Calculated properties

(111) surface of silicon with one F atop every top-layer Si atom, etch step (*Si)SiF3 + Br(g) → *Si• + SiBrF3(g) (Br• breaking the last Si-Si back bond; once the site has reacted with 2 F2), simulation cell with a 1.15 nm² cross-section parallel to the surface
functional: HSE06-D3(BJ)//r2SCAN+rVV10 with a ωB97M-V cluster correction
remark: not checked against measurements; an adsorbed atom starts beneath the surface; without the halogen atom's spin-orbit coupling
adsorption energy before reaction (negative if bound): -0.12 eV
reaction energy (from the separated reactants to the separated products): -2.08 eV